r2SCAN+rVV10 + harmonic transition-state theory on rescaled r2SCAN geometries and vibrations run on Ni2Al3 (P-3m1), interstitial bromine (Br_i) diffusion, Br replacing Ni at rest, the Ni atom expelled, fastest in-plane direction of (001), 1 bar HBr + 1 bar H2, ideal dilute solution, no compound phase (remark: not checked against measurements; the lowest interstitial has a host atom off its site, which may take a high barrier to reach; one saddle of the network is mostly a move of host atoms, with an assumed prefactor; reaching this path from the most stable site may cost more) finished: log₁₀ of the permeability Φ (atoms m⁻¹ s⁻¹) at 100 °C = -46.9, log₁₀ of the permeability Φ (atoms m⁻¹ s⁻¹) at 400 °C = -18.4, log₁₀ of the permeability Φ (atoms m⁻¹ s⁻¹) at 800 °C = -5.1
r2SCAN + one-dimensional multiphonon theory with HSE06 coupling run on rutile SnO2 (P42/mnm), Os on Sn's site, net spin 1 μB at charge +3 and 0 μB at charge +2 (remark: one charge would lose its carrier to a band; the carrier changes its orbital on the way; other routes probably dominate; such values missed their lab check badly, and real capture can be far faster) finished: direct multiphonon-emission cross section for conduction-band electron capture at 300 K, q = +3 = 3.1e-22 cm²
PBEsol on HSE06 geometries run on HfSiO4 (I41/amd), Cu on Hf's site, charge -2, spin 1/2, about C2v symmetry, nucleus: Si with 4 O at 1.61 to 1.64 Å, 3.58 Å from the atom with the most spin, mean of 2 alike (remark: the isotropic part lacks core polarization) finished: isotropic HFCC of ²⁹Si = -8.01 MHz, A_dip(²⁹Si) (A∥ = A_iso + 2A_dip) = -1.21 MHz
RPBE//r2SCAN+rVV10 run on fluorinated Y2O3(111) surface of the bixbyite phase at a F coverage of 3.1 nm⁻², reaction Y(NMe2)* + F* + Ga(NMe2)3(g) → Y(NMe2)2* + GaF(NMe2)2(g) at a top Y atom (originally bonded to 3 O and 3 F), 1.94 nm² slab cell (remark: not checked against measurements; a state may be metastable) finished: ΔE_rxn for the ligand-uptake step = 1.87 eV
r2SCAN run on TiSi (Pnma), Cu migration by the vacancy mechanism, on Ti's site, paired with a vacancy of Ti, axes b < c < a, rich limits set by the pure elements or spontaneous vacancies, ignoring other compounds (remark: this method missed its lab check; diffusion in real samples may be far faster) finished: Q with thermal equilibrium vacancies (Ti-rich limit) = 6.28 eV, Q with thermal equilibrium vacancies (Si-rich limit) = 4.67 eV
RPBE-D3//r2SCAN+rVV10 run on InMe3 adsorbed on α-quartz SiO2(10-10) with 7.6 vicinal silanols per nm², coverage 0.76 per nm², intact (remark: the same calculation in r2SCAN+rVV10 missed its lab check) finished: adsorption energy, negative when adsorption is favourable = -0.53 eV
HSE06 on r2SCAN geometries run on amorphous Ga-Zn-O with Ga:Zn = 1:2, O atom (bonded to 1 Ga and 2 Zn; 3.09 Å from the defect) at interstitial H (charge -1; as a hydroxyl; nearest metals Zn at 2.4 Å, Zn at 2.5 Å, Ga at 2.6 Å, Zn at 2.7 Å and Ga at 3.2 Å) (remark: such values missed their lab check; a learned potential made the glass; the structure isn't a minimum in HSE06; metals trap two of the electrons, and in HSE06 such forms are almost never as stable as charge +1; includes a lasting rearrangement of the glass) finished: ¹⁷O quadrupole coupling constant (C_Q) = 3.51 MHz
ωB97X-D3(BJ) run on the gas-phase abstraction Sn(N(CH3)2)4 + CH3 → Sn(CH3NCH2)(N(CH3)2)3 + CH4 finished: S(products) − S(reactants) at 298 K and 1 bar = 15.8 J/(mol K), ΔZPE of reaction = 3.6 kJ/mol
rev-vdW-DF2 run on Si(111), with one OH on each top Si atom, band of the O-H stretch of weakly hydrogen-bonded OH bonded to Si (mixed with the O-H stretch of OH bonded to Si; one mode per cell) at the reacting site after the step O-H* + SiMe3(NMe2) → O-SiMe3* + HNMe2, 1.2 nm² cell (remark: an idealized termination; the product may have lower forms) finished: harmonic frequency ω = 3631 cm^-1
r2SCAN ΔSCF on r2SCAN+rVV10 geometries run on bare m-HfO2(-111) surface, C atom (bonded to H, 2 C and Mg; one of 3 alike) of intact adsorbed MgCp2, at a coverage of 0.76/nm² (remark: its lab check passed, but had no case like this; partly dissociated, with a bond stretched by over 18%) finished: C 1s binding energy (referenced to the vacuum level of the adsorbate-free surface, calibrated to one measured line) = 289.28 eV
RPBE on rescaled r2SCAN geometries run on excess sulfur atom in a-Ta4N5, single-cell value, strongest binding site, Ta neighbor distances 2.38/2.46/2.53/2.90 Å, w/o ZPE (remark: not checked against measurements; a most stable site has a host atom moved to another place, and a lower one may have been missed; a learned potential made the glass) finished: energy change per atom on dissolving from triplet S2 gas into the most stable site = -0.83 eV
r2SCAN+rVV10//rev-vdW-DF2 run on SiHSiH* → 2 SiH* on Rh(100) (remark: not checked against measurements; an adsorbate has partly split) finished: reaction energy E_rxn, non-interacting separate adsorbates = -0.03 eV
rev-vdW-DF2 run on adsorbate-free Ru(0001), band of the Ru-C stretch of CH bonded to two C and Ru (mixed with the skeletal bend at CH bonded to two C and Ru; the lower in wavenumber of 2 such; 2 modes per cell) at the reacting site after the step RuCp2 → Ru(C5H5)* + C5H5*, 1.0 nm² per periodic cell (remark: the product may have lower forms) finished: average bond length for the stretching mode = 2.279 angstrom
PBEsol ΔSCF on r2SCAN+rVV10 geometries run on bare C54-TiSi2(001), surface Ti atom (bonded to 7 Si, and to N of the adsorbate; 0.2 Å above the adsorbate-free surface's top heavy atom) beside intact adsorbed ZrCp(NMe2)3, coverage 0.64 per nm² (remark: its lab check passed, but had no case like this; the thin slab distorts; the surface is metastable, as it has a lower form; its calibration, in a metal, may not carry over; at best metastable, as a reacted form is lower) finished: Ti 2p3/2 core-level binding energy relative to EF (calibrated against one experimental peak) = 454.08 eV
rev-vdW-DF2 + harmonic transition-state theory run on inward diffusion of P at the Si-terminated ZrSi2(021) surface, axes c < a < b, 1.6 P atoms/nm², from its most stable site on the surface to that up to 2.58 Å deep (remark: not checked against measurements; rough, as the saddle is mainly a motion of other atoms; the saddle leads to a state with a displaced host atom) finished: log10 k (k in s⁻¹) at 200 °C = -29.3, log10 k (k in s⁻¹) at 300 °C = -22.0, log10 k (k in s⁻¹) at 400 °C = -16.9
r2SCAN run on β-Si3N4, selenium at the nitrogen position, -1 charged defect at the 2c N site on the threefold rotation axis finished: off-centre shift of selenium relative to the lattice site = 0.31 angstrom
rev-vdW-DF2 run on bare Ir(111) substrate, ordered monolayer of the carboxylic acid C13H26O2 (R-COOH → RCOO* + ½ H2, R = dodecyl), molecules packed at 3.93 per nm², 1 to a cell (remark: this kind of calculation missed its lab check; such changes were mostly too negative) finished: change in work function after coating (Δφ) = -1.98 eV
r2SCAN run on amorphous In-Zn-O with In:Zn = 2:1, O atom (bonded to 3 In and 1 Zn; 2.87 Å from the defect) at interstitial H (charge -1; as H on metal; nearest metals Zn at 1.7 Å, In at 2.1 Å, In at 2.2 Å, In at 3.0 Å and In at 3.0 Å) (remark: such values missed their lab check; a learned potential made the glass; usually not the lowest form at this charge) finished: ¹⁷O quadrupole coupling constant (C_Q) = -1.82 MHz, asymmetry ηQ of the quadrupole coupling tensor = 0.66
rev-vdW-DF2 run on clean AlN(10-10) surface, ordered monolayer of the alcohol C12H26O (R-OH → RO* + H*, R = dodecyl, H* on a surface anion), molecules packed at 4.32 per nm², 2 to a cell (remark: this kind of calculation missed its lab check; such tilts were far too large) finished: tail tilt ⟨θ⟩ from the surface normal = 43 degrees
binary-encounter-Bethe (BEB) theory on G0W0 levels//ωB97X-D3(BJ) run on gaseous Si2HCl5, name: pentachlorodisilane (remark: not checked against measurements) finished: electron-impact total ionization cross section (TICS) at 100 eV = 21.5 Å², electron-impact total ionization cross section (TICS) at 200 eV = 16.4 Å², electron-impact total ionization cross section (TICS) at 500 eV = 9.27 Å², electron-impact total ionization cross section (TICS) at 1000 eV = 5.53 Å²
r2SCAN run on amorphous In-Ga-Zn oxide (In:Ga:Zn = 4:1:1), In atom (bonded to 6 O; 2.46 Å from the defect) at interstitial H (charge -1; as a hydroxyl; nearest metals In at 2.5 Å, In at 2.5 Å, Zn at 2.5 Å, In at 2.8 Å and In at 3.0 Å) (remark: such values missed their lab check, which had only other elements; a learned potential made the glass; metals trap two of the electrons, and in HSE06 such forms are almost never as stable as charge +1; includes a lasting rearrangement of the glass; the sign means little, as η is near 1) finished: QCC C_Q for In-115 = -179 MHz, asymmetry ηQ of the quadrupole coupling tensor = 0.93
r2SCAN+rVV10 run on bare Mo(110), band of the antisymmetric C-H stretch of CH3 bonded to C (4 modes per cell) at the reacting site after the step Ru(dmbd)(CO)3 → Ru(dmbd)(CO)2* + CO* (dmbd = 2,3-dimethylbutadiene), 1.1 nm² cell (remark: such values missed their lab check in r2SCAN+rVV10; the product may have lower forms) finished: intensity-weighted band center in the harmonic approximation = 3061 cm^-1, 0→1 transition wavenumber (Morse oscillator estimate) = 2933 cm^-1, harmonic frequency of the deuterated isotopologue (D replacing H) = 2265 cm^-1
rev-vdW-DF2 run on bare tetragonal SrTiO3(001), TiO2-ended, ordered monolayer of the sulfonic acid C18H38O3S (R-SO3H → RSO3* + H*, R = octadecyl, H* on a surface anion), molecules packed at 2.2 per nm², 2 to a cell finished: n(gauche) for the tail bonds = 0 per cell, average number of bonds anchoring the adsorbate to the surface = 2 per molecule, average distance from the adsorbate's O to the surface Ti atoms it is bonded to = 2.07 angstrom
HSE06 on r2SCAN+rVV10 geometries run on zinc blende Al0.67Sc0.33N with Ca on 2.08% of the cation sites and Si on 2.08% of the cation sites, stress-free, one quasi-random Al30Sc16SiCaN48 cell (remark: this method missed its lab check) finished: calculated band gap (counting any defect levels) = 3.49 eV